Simulation summary

## MoCu3 in Fm-3m, cubic
PBEsol+DMFT results
largest long-lived d-shell local moment in the paramagnetic state: 0.458 μB
largest instantaneous d-electron local moment: 1.918 μB
effective mass enhancement: 1.271

## Ca2Mn2Rh2As3P in C2, monoclinic
PBEsol+DMFT results
largest long-lived d-shell local moment in the paramagnetic state: 0.890 μB
largest instantaneous d-electron local moment: 2.181 μB
effective mass enhancement: 1.697

## NbTa3CN3 in P3m1, trigonal
PBEsol+DMFT results
largest long-lived d-shell local moment in the paramagnetic state: 0.055 μB
largest instantaneous d-electron local moment: 1.621 μB
effective mass enhancement: 1.028

## ThCr2Si2-type LaNi2As2, +1.5% biaxial strain in the (001) plane, other dimensions held
PBEsol+DMFT results
largest long-lived d-shell local moment in the paramagnetic state: 0.051 μB
largest instantaneous d-electron local moment: 0.979 μB
effective mass enhancement: 1.204

## MgCdCu4O6 in Pmm2
PBEsol+DMFT results
largest long-lived d-shell local moment in the paramagnetic state: 0.838 μB
largest instantaneous d-electron local moment: 0.937 μB

## CaRhAl4Si2 in P4/mmm
PBEsol+DMFT results
largest long-lived d-shell local moment in the paramagnetic state: 0.022 μB
largest instantaneous d-electron local moment: 1.063 μB
effective mass enhancement: 1.005

## NiCu2 in P-62m, hexagonal
PBEsol+DMFT results
largest long-lived d-shell local moment in the paramagnetic state: 0.207 μB
largest instantaneous d-electron local moment: 0.974 μB
effective mass enhancement: 1.614

## Zr3Mo2 in R-3m, rhombohedral, on the lattice of Ti3Mo2
PBEsol+DMFT results
largest long-lived d-shell local moment in the paramagnetic state: 0.103 μB
largest instantaneous d-electron local moment: 1.725 μB
effective mass enhancement: 1.050

## Hf2Nb7 in C2/m
PBEsol+DMFT results
largest long-lived d-shell local moment in the paramagnetic state: 0.160 μB
largest instantaneous d-electron local moment: 1.755 μB
effective mass enhancement: 1.105

## BaSr2NiSi2O8 in P-3m1, trigonal
PBEsol+DMFT results
largest long-lived d-shell local moment in the paramagnetic state: 1.888 μB
largest instantaneous d-electron local moment: 1.918 μB

## ZrTiAu in Imma, orthorhombic
PBEsol+DMFT results
largest long-lived d-shell local moment in the paramagnetic state: 0.266 μB
largest instantaneous d-electron local moment: 1.665 μB
effective mass enhancement: 1.121

## Cu2MoBr6 in R-3, rhombohedral
PBEsol+DMFT results
largest long-lived d-shell local moment in the paramagnetic state: 2.286 μB
largest instantaneous d-electron local moment: 2.701 μB